Computed values

crystal & system & functional & remark & result \\
\hline
4H-silicon carbide & silicon-site arsenic adjacent to hydrogen at an interstitial site (As_Si–H_i), 4H structure, charge state 0, at the silicon site coordinated by 4 carbon atoms at 1.88 to 1.89 Å & r2SCAN & such values missed their lab check & initial-state C 1s binding-energy shift from the perfect crystal (mean over 3 atoms 1.9 Å from the defect's centre) 0.67 eV; initial-state Si 2p binding-energy shift from the perfect crystal (mean over 3 atoms 2.3 Å from the defect's centre) 0.00 eV; initial-state C 1s binding-energy shift from the perfect crystal (mean over 3 atoms 2.9 Å from the defect's centre, the lower in value of 2 sorts there) -0.21 eV; initial-state C 1s binding-energy shift from the perfect crystal (one atom 2.9 Å from the defect's centre, the higher in value of 2 sorts there) 0.61 eV; initial-state Si 2p binding-energy shift from the perfect crystal (mean over 4 atoms 3.3 Å from the defect's centre) 0.06 eV; initial-state C 1s binding-energy shift from the perfect crystal (one atom 4.1 Å from the defect's centre) -0.16 eV \\
diamond (carbon) & tin on a lattice site (Sn_C), charge state 0 & r2SCAN & such values missed their lab check & initial-state C 1s binding-energy shift from the perfect crystal (mean over 4 atoms 1.9 Å from the defect's centre) -1.37 eV; initial-state C 1s binding-energy shift from the perfect crystal (mean over 11 atoms 2.6 Å from the defect's centre) 0.12 eV; initial-state C 1s binding-energy shift from the perfect crystal (mean over 4 atoms 3.0 Å from the defect's centre) 0.17 eV \\